vdW-DF-cx run on LaScCu2Ni2 (P-3m1, No. 164) (remark: doubtful: it includes the strain energy of another functional's geometry) finished: energy of mixing from LaScCu4 and LaScNi4 in the P6/mmm structure = -7.563 meV/atom